Computed values

α-Sn in Fd-3m, +4.5% shear strain between [001] and [110]
functional: WC
D(E) averaged from about 0.2 eV below to about 0.2 eV above E_F: 0.091 states/eV per atom

cubic Zr4Pt7Ge6 in Im-3m, no. 229, pressurized to 2.5 GPa
functional: PET-OMAD-S (machine-learned potential)
cell volume per atom: 16.3 Å³ per atom

Zr4Rh4SbAs3 in P-43m, -1.5% uniaxial strain along [001]
functional: GGA-PBEsol
cell volume per atom: 18.8 Å³ per atom

tetragonal Pd2NiPtGe2 in P-4m2, no. 115
functional: r²SCAN
heat of formation: -0.47 eV per atom

tetragonal RbCuC2 in P4/mmm, no. 123
functional: GGA-PBEsol
computed direct band gap: 1.798 eV

rhombohedral Ta6Pt7 in R-3m, no. 166
functional: HSEsol
cell volume per atom: 16.1 Å³ per atom

LiMgPtPb in F-43m
functional: rMS-RPBEl
heat of formation: -0.51 eV per atom

L12 Ni3Fe in Pm-3m, no. 221, under biaxial strain of +1.5% in the (111) plane
functional: r²SCAN
a-axis length: 3.540 Å
crystallographic density D_x: 8.686 g cm⁻³
average nearest-neighbor distance ⟨d_NN⟩: 2.484 Å
shortest Ni–neighbor distance in the first coordination shell: 2.484 Å
d_max from Ni to its first coordination shell: 2.522 Å
lattice strain perpendicular to the (111) planes: -0.811 %
experiment: unstrained Ni3Fe (ordered Cu3Au type, Pm-3m): a = 3.552 Å

orthorhombic Rh5PtAl6 in Cmmm, no. 65
functional: GGA-PBEsol
D(E) averaged from about 0.4 eV below to about 0.4 eV above E_F: 0.315 states/eV per atom
G_H: 95.23 GPa
Young's modulus (Voigt–Reuss–Hill average): 248.2 GPa
Poisson's ratio (Voigt–Reuss–Hill average): 0.303
longitudinal wave velocity of the polycrystalline aggregate: 6.107 km/s
transverse sound velocity v_t of the polycrystalline aggregate: 3.246 km/s

cubic PuGe3 in Pm-3m, no. 221
functional: r²SCAN
remark: not the ground state
cell volume per atom: 19.3 Å³ per atom

tetragonal V4CrRu in P4/mmm, no. 123
functional: MACE-MPA-0 (machine-learned potential)
lowest ω_opt(Γ) (< 0 if imaginary): 122.0 1/cm

monoclinic HfTi2O6 in C2/m, no. 12
functional: mBEEF
hole conductivity effective mass (directional harmonic mean): 1.049 m₀